Simulation summary

formula  symmetry  case  functional  remark  ΔEB(Al 2p) relative to the perfect crystal (initial state, mean of 3 atoms 2.4 Å from the defect centre) [eV]  ΔEB(Al 2p) relative to the perfect crystal (initial state, mean of 4 atoms 3.2 Å from the defect centre) [eV]  ΔEB(Al 2p) relative to the perfect crystal (initial state, mean of 2 atoms 3.6 Å from the defect centre) [eV]  ΔEB(Al 2p) relative to the perfect crystal (initial state, mean of 2 atoms 3.8 Å from the defect centre) [eV]
wurtzite AlN  P63mc  lithium dopant on an aluminum site paired with a nitrogen vacancy, charge state -1  r²SCAN  such values missed their lab check, which had only other elements  0.15  -0.76  -0.74  -0.79